Compound & Case & Method & Remark & Result \\
\hline
substitutional S on the O site near the interface of amorphous HfO$_2$ on monolayer MoS$_2$ & 5.5 Å from interface 2 in a-HfO$_2$, coordinated by 3 Hf & r2SCAN+rVV10 & one site in one model; one charge is only metastable; not converged with the cell's size; its depth differs with its charge; the same calculation in HSE06 missed its lab check & +2/+1 transition energy above the valence-band top of single-layer MoS$_2$ 1.83 eV \\
H_i near the a-Al$_2$O$_3$/1L-MoS$_2$ interface & within amorphous Al$_2$O$_3$, 1.0 Å off interface 1, attached to 1 O in charge state q = +1, to 1 S in charge state q = -1 & r2SCAN+rVV10 & one site in one model; one charge is only metastable; not converged with the cell's size; its depth differs with its charge; the same calculation in HSE06 missed its lab check & +1/-1 transition energy above the valence-band top of single-layer MoS$_2$ 2.39 eV \\
an O dangling bond (backed by one Si) near the interface of amorphous SiO2 on monolayer MoS2 & 0.8 Å into the amorphous SiO2 from interface 2 & HISS & one site in one model; a metastable level in HSE06; includes a wider rearrangement of the stack; the same calculation in HSE06 missed its lab check & +1/0 transition energy above the valence-band top of single-layer MoS$_2$ 1.16 eV; 0/-1 transition energy above the valence-band top of single-layer MoS$_2$ 0.70 eV \\